polar orthorhombic (Pca21) ZrO2 with Ge on 6.25% of the cation sites, clamped to the polar phase's (001) plane at 0% biaxial strain, in its own lowest orientation, one quasi-random Zr30Ge2O64 cell
functional: r2SCAN+rVV10
mean Bader charge of Ge: 2.52 e
mean Bader charge of Zr: 2.69 e
mean Bader charge of O: -1.34 e